DFT results

## Sr$_2$CoPdAs$_4$ (Amm2)
r²SCAN results
nearest neighbours (Co–As): 2.34 Å
nearest neighbours (Pd–As): 2.51 Å
nearest neighbours (Sr–As): 3.19 Å

## Y$_7$FeBr$_{12}$ (P-1)
r2SCAN+rVV10 results
electron density of states mass: 5.1 m_e
effective density of conduction states at 300 K: 2.9e+20 per cm³
distance to the next conduction band of its spin: 0.00 eV
distance to the conduction bottom of the other spin: 0.03 eV
hole mass: 2.3 m_e
hole density of states mass: 1.7 m_e

## LiIO3 (Pna21)
r²SCAN results
electrons per atom (filled shells, I 5p): 2.3
band centre from the valence band top (filled shells, I 5p): -4.64 eV
electrons per atom (filled shells, O 2p): 5.0
band centre from the valence band top (filled shells, O 2p): -1.90 eV

## Ca$_3$MgSn$_{12}$ (P4/mmm)
r²SCAN results
mean interband ε2 from 800 to 2500 nm: 106

## BaMgZn2Ga2 (P-3m1)
r²SCAN results
shear modulus: 33.3 GPa
Young's modulus: 82.3 GPa
Poisson ratio: 0.24
density: 5.40 g/cm³
hydrostatic bulk modulus: 51.7 GPa
universal anisotropy index: 0.44

## CoSi(BO$_3$)$_2$ (R-3)
r2SCAN+U results
electron mass (in the ab plane): 20 m_e
electron mass (along c): 48 m_e

## InNbTe$_2$ (P-6m2)
HSE06 results
calculated band gap with spin-orbit coupling: 0.00 eV

## Zr3Si2 (P4/mbm)
r²SCAN results
energy of formation: -0.9 eV/atom
measured: formation enthalpy = -92 kcal/mol (tetragonal)

## Fr$_2$LiAlAs$_2$ (Ibam)
r2SCAN+rVV10 results
quadrupole coupling size (As): 44.1 MHz
highest NQR line (As): 22.2 MHz

## C$_2$H$_2$BrN$_3$Zn (P2$_1$/c)
r2SCAN+rVV10 results
elastic constant (C44): 5.2 GPa
elastic constant (C55): 4.9 GPa
elastic constant (C66): 12.3 GPa
elastic constant (C15): -1.7 GPa
elastic constant (C25): -4.4 GPa
elastic constant (C35): 1.5 GPa

## C$_{12}$H$_9$AuCl$_3$N$_3$ (P-1)
r2SCAN+rVV10 results
energy of formation: -0.1 eV/atom

## ScMnPt2 (I4/mmm)
r²SCAN results
magnetisation: 0.81 T
spin polarisation at Fermi level: -19 %